Calculated properties

| compound | symmetry | system | method | remark | log10 of the nitrogen solubility (atoms per host atom) at 100 °C | log10 of the nitrogen solubility (atoms per host atom) at 400 °C | log10 of the nitrogen solubility (atoms per host atom) at 800 °C |
|---|---|---|---|---|---|---|---|
| TiSi2 | Cmcm, No. 63 | nitrogen interstitial, in equilibrium with N2 at 1 bar, compound phases excluded | r2SCAN meta-GGA | not checked against measurements | -20.3 | -13.5 | -10.3 |
| NbAl3 | I4/mmm, No. 139 | nitrogen interstitial, NH3 and H2 partial pressures of 1 bar each, compound formation neglected | r2SCAN meta-GGA | not checked against measurements | -17.4 | -9.2 | -5.2 |
| MoP | P-6m2, No. 187 | nitrogen interstitial, NH3 and H2 partial pressures of 1 bar each, compound formation neglected | RPBE on rescaled r²SCAN geometries | not checked against measurements | -45.0 | -24.5 | -14.8 |